DFT results

SnMoSe4 (P2/m) by LDA → electronic density of states near the Fermi level (within about 0.2 eV) 0.555 states/eV per atom